We ran r2SCAN+U+rVV10 on FeTl₂Cl₄ (P2₁) and found that its calculated band gap is 2.86 eV.